First-principles data

Formula	System	Functional	Remark	Thermochemical threshold energy at 0 K [eV]
gas-phase dissociative electron attachment e⁻ + MoCl2(NCMe)2 → MoCl(NCMe)2⁻ + Cl	NCMe: acetonitrile	B2GP-PLYP-D3(BJ)//ωB97X-D3(BJ)	not checked against measurements	1.38
gas-phase dissociative electron attachment e⁻ + GaMe3(thf) → GaMe2(thf) + CH3⁻	thf: tetrahydrofuran	B2GP-PLYP-D3(BJ)//ωB97X-D3(BJ)	not checked against measurements	3.40
the gas-phase dissociative ionization e⁻ + Zr(OMe)4(OMe2) → Zr(OMe)4⁺ + Me2O + 2 e⁻	-	PBE0-D3(BJ)//ωB97X-D3(BJ)	not checked against measurements	9.19
gas-phase dissociative ionization e⁻ + PdMe2(PMe3) → PdMe(PMe3) + CH3⁺ + 2 e⁻	-	r2SCAN-D4//ωB97X-D3(BJ)	not checked against measurements	12.13